Simulation summary

HSE06 gives an As dangling bond (backed by one Al, one Ga and one In) with added Br near the interface of Al2O3 on As-terminated In0.5Ga0.5As(001) (0.8 Å into the In0.5Ga0.5As from interface 2, the lower As-terminated (001) face of In0.5Ga0.5As against Al2O3) (remark: one site in one model; one charge is only metastable; a lower structure may be missing; the passivant also bonds to other atoms; the passivant doesn't stay bonded at the defect; the defect moves or rebonds away from this site; a nearby site is lower; a lower state of another sort isn't counted; this method missed its lab check) a thermodynamic charge-state transition energy (0/-1) from the valence band top of In0.5Ga0.5As of -0.66 eV.